monoclinic potassium sulfide (KS9) (C2)
functional: r2SCAN+rVV10
area-averaged γ of the equilibrium crystal shape (ECS): 0.15 J m-2
formation energy E_f of 5 nm NPs: -0.172 eV per atom

monoclinic Al3H4F5 (C2/c)
functional: r²SCAN
magnetization M: 0.00 Bohr magnetons per atom

tetragonal lanthanum copper iodide (LaCuI4) (P4/nbm)
functional: r2SCAN+D4
density: 5.46 g/cc
E_compound − E_competing phases: 35 meV per atom

(113)-oriented triclinic Ba4Sr4CaCd3Mo4O24 surface (P-1), against: GaAs
functional: HSE06, as a correction to r2SCAN
remark: about 1.7 eV less on a face of like energy
IP (HSE06): 6.82 eV
electron affinity χ calculated with HSE06: 3.09 eV